compound; case; functional; remark; quadrupole coupling C_Q of ¹⁷O [MHz]
low-density a-InGaZnO4 model with ρ = 4.75 g·cm⁻³; "O atom (bonded to 1 In, 1 Ga and 1 Zn; 2.16 Å from the defect) at an O vacancy holding one H (charge +1; as H on metal; the missing O was bonded to 2 In and 1 Ga; nearest metals Ga at 1.7 Å, In at 2.1 Å, Zn at 3.3 Å, In at 3.4 Å and In at 3.6 Å)"; LAK on r2SCAN geometries; "such values missed their lab check; a learned potential made the glass; includes a lasting rearrangement of the glass"; 3.64